Calculated properties

BaAg2GeS2Te2 (C2); hybrid DFT (HSE06); V/N: 28.8 A^3/atom
magnesium silver indium sulfide Mg₂AgInS₄ (I4̄2m, No. 121); DFT (r2SCAN); total (electronic + ionic) dielectric constant: 7.5
Be₂Cl₃I (Cm, No. 8); HSE06+D3; calculated smallest direct gap: 6.578 eV
strontium magnesium tin silicide SrMg₂SnSi (I4mm, No. 107); PET-OMAD-S (machine-learned potential); wavenumber of the lowest-lying optical phonon at the Brillouin zone centre (negative if imaginary): 84.03 cm⁻¹
HfZrS2Te2 (Cm), +1% biaxial strain in the (100) plane; v2-sregTM (remark: doubtful: the gap is so narrow that the bands may be crossed or inverted); calculated band gap: 0.07 eV
LaAlSeS (Pm), +1.6% biaxial strain in the (001) plane, other dimensions held; TASK; calculated smallest direct gap: 1.595 eV
Sn₂Pb₂STe₂Se (Pm, No. 6); DD-r2SCANH; calculated band gap: 1.10 eV
Co-Ni-Cu-Al compound CoNiCuAl₂ (P3m1, No. 156), [0001]–[11̄00] shear strain: +4.5%; EAM (force field) (remark: without LO-TO splitting); highest-frequency Γ mode without LO–TO splitting: 334 cm⁻¹
Cu-Al compound Cu₂Al₅ (C2/m, No. 12); DFT (r2SCAN); EPC constant λ: 0.390; electron mean free path at 300 K: 14.25 nm
magnesium zinc oxide MgZnO₂ (Cmmm, No. 65), at p = 1.5 GPa; DFT (PBEsol) (remark: doubtful: the pseudopotential, basis or grid may have caused an error); wavenumber of the lowest-lying optical phonon at the Brillouin zone centre (negative if imaginary): 63.96 cm⁻¹
gallium aluminum arsenide GaAl₅As₆ (P4̄m2, No. 115); SCAN+rVV10; calculated smallest direct gap: 1.671 eV
W2AlC (P63/mmc), -2.25% biaxial strain in the (10-10) plane, other dimensions held; HSE12s; calculated band gap: 0.00 eV
Zr-V-Al compound Zr₂VAl₃ (R3̄m, No. 166), +2.4% axial strain in the [0001] direction; hybrid DFT (HSE06); wavenumber of the lowest-lying optical phonon at the Brillouin zone centre (negative if imaginary): 138.0 cm⁻¹
Ba2ZrTiO6 (Fm-3m), +1.5% uniaxial strain along [111], other dimensions held; hybrid DFT (HSE06); calculated smallest direct gap: 3.790 eV
lutetium copper oxide Lu₃CuO₆ (P1̄, No. 2); hybrid DFT (HSE06); wavenumber of the lowest-lying optical phonon at the Brillouin zone centre (negative if imaginary): 88.27 cm⁻¹
cesium lithium bismuth bromide CsLi₂BiBr₆ (R3̄, No. 148); r2SCAN+D3(BJ); wavenumber of the lowest-lying optical phonon at the Brillouin zone centre (negative if imaginary): 31.48 cm⁻¹; average electronic part of the relative permittivity: 3.092; mean long-wavelength refractive index: 1.758; extraordinary minus ordinary refractive index: -0.189
Si₅C₂Ge₃ (R3m, No. 160), at p = 8 GPa; r2SCAN+SOC; average DOS within approximately ±0.2 eV of the Fermi level: 0.129 states/eV per atom
Zr2AgAl (P4/mmm), +1.5% uniaxial strain along [110]; DFT (r2SCAN); lattice parameter a: 3.084 Å; c-axis length: 8.189 Å; crystal density: 6.766 g/cm3; mean nearest-neighbour distance: 2.963 Å; d_min(Ag–first shell): 3.005 Å; longest center-to-vertex distance in the Ag coordination polyhedron: 3.084 Å
Ga₄Al₂P₃As₃ (P4̄m2, No. 115), +1.5% axial strain in the [100] direction; PET-OMat-S (machine-learned potential); V/N: 22.4 A^3/atom
Mg-Pd-Zn compound Mg₃PdZn₂ (P4/mmm, No. 123); DFT (PBEsol); V/N: 16.6 A^3/atom
AgCdI3 (C2/m); DFT (PBEsol); Debye temperature from elastic wave velocities: 101.4 K
Ca2IrNi (R3m), on the lattice of Sr2IrNi; optB88-vdW; average DOS within approximately ±0.2 eV of the Fermi level: 0.848 states/eV per atom; mean magnitude of the group velocity on the Fermi surface: 2.572 10⁵ m/s
Hf-Nb-In-Al compound HfNbInAl (P4mm, No. 99); hybrid DFT (HSE06); wavenumber of the lowest-lying optical phonon at the Brillouin zone centre (negative if imaginary): 94.59 cm⁻¹
Ba2TaSnO6 (Fm-3m); DFT (LDA); formation energy per atom: -2.96 eV per atom